First-principles data

With HSE06, we obtain for orthorhombic La$_{2}$Rh$_{4}$AgSn$_{3}$ in #21 an electronic density of states near the Fermi level (within about 0.4 eV) of 0.441 states/eV per atom.
Calculations on ZrTi3Fe4 in P4/mmm with r²SCAN+rVV10 (remark: doubtful) yield an electronic density of states near the Fermi level (within about 0.4 eV) of 0.390 states/eV per atom.
With r2SCAN, we obtain for Ti3MoCo2Ge3 in Amm2 an electronic density of states near the Fermi level (within about 0.4 eV) of 0.573 states/eV per atom.
Calculations on monoclinic MnFePt$_{2}$Ni$_{7}$ in #8 with v2-sregTM yield an electronic density of states near the Fermi level (within about 0.4 eV) of 1.016 states/eV per atom, a spin polarisation near the Fermi level of -49.36 % and a largest atomic spin magnetic moment of 3.416 μB.
Calculations on the C$_\text{i}^{0}$ defect in trigonal Ca$_{6}$Pd$_{2}$Ge in #157 (27 atoms per supercell) with r2SCAN yield an electronic density of states near the Fermi level (within about 0.4 eV) of 0.482 states/eV per atom.
With r²SCAN+rVV10, we obtain for trigonal Pd$_{2}$InS$_{3}$ in #164 an electronic density of states near the Fermi level (within about 0.4 eV) of 0.425 states/eV per atom.
Calculations on a neutral Zr vacancy in Zr2NiAl8 in P4/mmm (33-atom cell) with PBEsol yield an electronic density of states near the Fermi level (within about 0.4 eV) of 0.353 states/eV per atom.
With HISS, we obtain for tetragonal ScNbGe in #139 an electronic density of states near the Fermi level (within about 0.4 eV) of 0.596 states/eV per atom.
Calculations on In substituting for Hf in HfTiTe4 in P2/m (1 in 4) with r²SCAN+D3(BJ) yield an electronic density of states near the Fermi level (within about 0.4 eV) of 0.338 states/eV per atom.
With r2SCAN, we obtain for Sc substituting for Co in B2 CoGa in Pm-3m (1 in 16) (remark: doubtful) an electronic density of states near the Fermi level (within about 0.4 eV) of 0.375 states/eV per atom, a spin polarisation near the Fermi level of 15.03 %, a net μ$_{spin}$ per cell of 6.195 μB and a largest atomic spin magnetic moment of 1.173 μB.
With HSE06, we obtain for orthorhombic NbVNi in #38 an electronic density of states near the Fermi level (within about 0.4 eV) of 0.723 states/eV per atom.
With PBEsol, we obtain for the C$_\text{N}$ defect (next to 6 Ta) in hexagonal Ta$_{2}$VN$_{3}$ in #187 (substituted fraction x = 1/12) an electronic density of states near the Fermi level (within about 0.4 eV) of 0.270 states/eV per atom.